Q: What does r2SCAN+rVV10 give for the band of the bend of OH bonded to Si (mixed with the Si-O stretch of OH bonded to Si; motion of the slab's own bonds; the 3rd highest in wavenumber of 3 such; 2 modes per cell) at the reacting site before the step Hf-O-H* + TiCl4 → Hf-O-TiCl3* + HCl (earlier: HfCl4 binds at O-H and loses Cl as HCl, then H2O replaces the grafted group's Cl with OH, releasing HCl (three times)) on low-cristobalite SiO$_{2}$(101) (single-silanol coverage: 4.9 nm⁻²) (cell area 1.6 nm²) (remark: such values missed their lab check in r2SCAN+rVV10)?
A: The lowest harmonic frequency in the band is 888 cm^-1 and the harmonic vibrational frequency of the band's highest mode is 894 cm^-1.